Sc5SeS5 (space group P-1, #2), (010) surface, 16.4 Å film
functional: hybrid DFT (HSE06)
computed band-gap energy: 0.00 eV

Zr6C2N (space group P42/mnm, #136)
functional: HISS
computed band-gap energy: 0.00 eV

Mg8In3 (space group C2/m), (110) surface, 8.1 Å film
functional: hybrid DFT (HSE06)
computed band-gap energy: 0.00 eV

LiBa2RuO6 (space group Fm-3m, #225), (110) surface, 5.6 Å film
functional: HISS
computed band-gap energy: 1.72 eV

face-centered cubic Ac
functional: rev-vdW-DF2
computed band-gap energy: 0.00 eV

WRu3CoSi5 (space group P4mm), (110) surface, 4.1 Å film
functional: hybrid DFT (HSE06)
computed band-gap energy: 0.00 eV

SrNiF4 (space group Cmc21, #36), (010) surface, 14.3 Å film
functional: r2SCAN+rVV10
remark: not the ground state
computed band-gap energy: 2.70 eV

TaNb10 (space group C2/m, #12), (100) surface, 16.2 Å film
functional: HSE12s
computed band-gap energy: 0.00 eV

Hf8Ni6CuAu (space group Cm, #8)
functional: DFT-LDA
computed band-gap energy: 0.00 eV

ScAgGa (space group P63/mmc, #194), (11-20) surface, 8.9 Å film
functional: hybrid DFT (HSE06)
computed band-gap energy: 0.00 eV

BeTl2GeTe4 (space group I-42m, #121), (001) surface, 13.1 Å film
functional: HSEsol
computed band-gap energy: 0.76 eV

VW8 (space group I4/mmm, #139)
functional: HISS
computed band-gap energy: 0.00 eV